Simulation summary

Formula  Symmetry  Functional  Lowest optical-branch frequency at the BZ center (negative for an imaginary mode) [1/cm]
BaMgIn2  Fm-3m, No. 225  r2SCAN meta-GGA  63.98